Calculations on Ge2BiGaSe5 (space group Cm) with r2SCAN yield an average electron effective mass of 0.48 m₀.
With WC, we obtain for AlHg2LiSe4 (space group I-4, no. 82) an average electron effective mass of 0.13 m₀.
With PBEsol, we obtain for RbAlBrCl5 (space group P1) (remark: doubtful) an average electron effective mass of 2.95 m₀.
Calculations on AgLi2AsS4 (space group I-42m, no. 121) with PBEsol yield an average electron effective mass of 0.49 m₀.
With r2SCAN, we obtain for Ba2AlNbO6 (space group P4/mmm) (remark: doubtful) an average electron effective mass of 0.45 m₀.
With r2SCAN, we obtain for B4NP2As (space group Pm) (remark: doubtful) an average electron effective mass of 0.50 m₀.
With r²SCAN+rVV10, we obtain for As2STeSe (space group P2/m, no. 10) an average electron effective mass of 0.13 m₀.
Calculations on LiYSrSe3 (space group Cmcm, no. 63) with r2SCAN yield an average electron effective mass of 0.48 m₀.
Calculations on Sc2MgSiO6 (space group R-3, no. 148) with HSE06 yield an average electron effective mass of 1.60 m₀.
With LDA, we obtain for Li2RbCsSe2 (space group P4mm, no. 99) an average electron effective mass of 0.26 m₀.
With r2SCAN, we obtain for CsBiSeTe (space group R3m) an average electron effective mass of 0.18 m₀.
Calculations on K5RbP2 (space group P3m1, no. 156) with r2SCAN yield an average electron effective mass of 0.18 m₀.